According to PBEsol, an atomically thin sheet of BiSbTa₂Se₈ (remark: doubtful: the cell and its end members may not have kept one structure) has an enthalpy of mixing from the two-dimensional end members SbTaSe₄ and BiTaSe₄ of the same structure type of 2.186 meV atom⁻¹.